With r2SCAN meta-GGA, we obtain for Ag(BF4)F in P4/n a magnetic moment of 0.00 μ_B/atom.

Calculations on PdIn2S4 in I4/m with r2SCAN+rVV10 yield an E_f of -0.64 eV atom⁻¹.